r2SCAN meta-GGA run on BaSrAg (#12) finished: n(Ba 5p) per atom summed over filled states = 6.0, occupied Ba 5p band center relative to the Fermi level = -14.55 eV, n(Ag 4d) per atom summed over filled states = 9.9, occupied Ag 4d band center relative to the Fermi level = -5.00 eV
r2SCAN meta-GGA run on Am3O3S (#148) finished: n(S 3p) per atom summed over filled states = 4.5, occupied S 3p band center relative to the Fermi level = -3.25 eV
r2SCAN+rVV10 run on CaAl6(SO4)4(OH)12 (R-3m) finished: n(Al 3p) per atom summed over filled states = 0.7, centroid of the occupied Al 3p PDOS (E_VBM = 0) = -4.79 eV, n(H 1s) per atom summed over filled states = 0.3, centroid of the occupied H 1s PDOS (E_VBM = 0) = -5.70 eV, n(S 3p) per atom summed over filled states = 1.2, centroid of the occupied S 3p PDOS (E_VBM = 0) = -6.68 eV
r2SCAN+U run on UMo2O8 (#50) finished: n(U 6d) per atom summed over filled states = 1.5, centroid of the occupied U 6d PDOS (E_VBM = 0) = -4.77 eV, n(U 5f) per atom summed over filled states = 2.5, centroid of the occupied U 5f PDOS (E_VBM = 0) = -2.34 eV, n(Mo 4d) per atom summed over filled states = 3.4, centroid of the occupied Mo 4d PDOS (E_VBM = 0) = -5.48 eV